First-principles data

Within r2SCAN, the (001) surface of lanthanum pentaphosphide (LaP5) (space group P21/m, No. 11) (La-terminated, with 2 P beneath) is found to have a tensile surface stress averaged over directions of -1.1 N/m.
Within HSE06, O on Br's site in IrTe6Br3 (space group R-3c) (remark: further charges may be stable) is found to have a transition level above valence band (0/-1) of 0.45 eV and a transition level below conduction band (0/-1) of 1.22 eV.
Substitutional phosphorus on the sulfur site (PS) in hafnium(IV) sulfide (HfS2) (space group R-3m, No. 166) (6c position, (x, y, z) = (0, 0, 0.38), growth chemical potentials minimizing the defect's E_form) was studied in r2SCAN+rVV10 with HSE06 band edges, where its formation energy with Fermi level in mid gap equals 1.68 eV.
Within r2SCAN with HSE06 band edges, sodium at an interstitial site (Na_i) in IGZO (ZnInGaO4) (space group R3m, No. 160) is found to have a transition level below conduction band (+1/0) of 0.03 eV.